Simulation summary

Q: What does rev-vdW-DF2//r2SCAN+rVV10 give for CF3COOH adsorbed on bare molybdenum(110) (1.12 nm² cell) (remark: this method missed its lab check on desorption)?
A: The adsorption energy of the intact molecule, negative when bound is -2.10 eV.

Q: What does ωB97X-D3(BJ) give for the gas-phase ligand exchange Ru(Me-amd)2(CO)2 + Si2H6 → RuH(Me-amd)(CO)2 + CH3NC(CH3)N(CH3)SiH2SiH3 (Me-amd: N,N'-dimethylacetamidinate)?
A: The ΔS<sub>TS</sub> (298 K, 1 bar, singlet, step 2 of 2, vs. separated reactants) is -229.7 J/(mol K) and the ZPE(TS) − ΣZPE(separated reactants) for step 2 of 2 on the singlet path is 13.7 kJ mol⁻¹.

Q: What does r2SCAN+rVV10//rev-vdW-DF2 give for the elementary step HCO* + * → CO* + H* on Al<sub>3</sub>Ta(110) with Al termination (remark: the same calculation in rev-vdW-DF2 missed its lab check)?
A: The forward barrier E<sub>a</sub>,fwd, referenced to the adsorbed reactant is 1.14 eV.

Q: What does ωB97M-V//ωB97X-D3(BJ) give for gaseous CrCl4 (name: chromium tetrachloride) (remark: not checked against measurements)?
A: The vertical electron affinity is 3.54 eV and the anion vertical electron detachment energy (VEDE) is 4.96 eV.